Computed values

Formula & Space group & Functional & ε″ (interband, 0.5 eV) & ε″ (interband, 0.75 eV) & ε″ (interband, 1 eV) & ε″ (interband, 1.25 eV) & ε″ (interband, 1.5 eV) & ε″ (interband, 2 eV) \\
\hline
SrRhPdGe2 & P4/nmm & r2SCAN meta-GGA & 30 & 38 & 41 & 25 & 25 & 15 \\